At the PBEsol level, In₃ZnSr₂ (space group Cm) (constrained to the Sr₂MgIn₃ lattice) shows a resistivity at 300 K of 44 μΩ cm.

At the r2SCAN level, Mo₃V₃Ge₂ (space group R32) shows a resistivity at 300 K of 49 μΩ cm.

At the r2SCAN level, ZnPt₂Y₂ (space group Immm) shows a resistivity at 300 K of 27 μΩ cm.

According to r2SCAN, InMgZr₂ (space group Pmmm) (constrained to the Zr₂ZnIn lattice) has a resistivity at 300 K of 26 μΩ cm.

According to r2SCAN, Ag₅La (space group F-43m) has a resistivity at 300 K of 40 μΩ cm.

At the PBEsol level, MoW (space group C2/m) (constrained to the TaMo lattice) shows a resistivity at 300 K of 7 μΩ cm.

At the PBEsol level, LaZn3Al (space group I4mm) shows a resistivity at 300 K of 20 μΩ cm.

According to PBEsol, In₃HfZr₂ (space group P4/mmm) has a resistivity at 300 K of 16 μΩ cm.

According to PBEsol, ZnRhRuZr (space group Pmmm) has a resistivity at 300 K of 18 μΩ cm.

According to PBEsol, TaZr2Ge6 (space group C222) has a resistivity at 300 K of 18 μΩ cm.

According to r2SCAN, CuMo₃ (space group Immm) (constrained to the Mo₃Ag lattice) has a resistivity at 300 K of 35 μΩ cm.

According to PBEsol, CuTa₅ (space group P4/mmm) has a resistivity at 300 K of 28 μΩ cm.

At the r2SCAN level, TaHfInC (space group P-6m2) shows a resistivity at 300 K of 29 μΩ cm.

At the r2SCAN level, AgCdScY (space group P4mm) (remark: doubtful) shows a resistivity at 300 K of 38 μΩ cm.

At the PBEsol level, Cu₂RhMg (space group I-4m2) shows a resistivity at 300 K of 8 μΩ cm.

At the r2SCAN level, MoTa₂AsP₂ (space group Amm2) shows a resistivity at 300 K of 24 μΩ cm.